Simulation summary

Task: estimate the PBEsol result for the band of the symmetric Ru-C stretch of CH bonded to two C and Ru (mixed with the Ru-O stretch of OH bonded to Ru and Si; one mode per cell) at the reacting site before the step O-H* + O-Ru(C5H5)* → (O)2Ru* + CpH (earlier: RuCp2 binds at O-H and loses Cp as CpH) on amorphous SiO2 with 4.1 OH/nm² (simulation cell of 1.5 nm²) (remark: not checked against measurements; one small patch, and a learned potential made the glass; less sure, as it couples to atoms that were held).
Answer: infrared intensity (per cell, field normal to the surface) 1.3 km/mol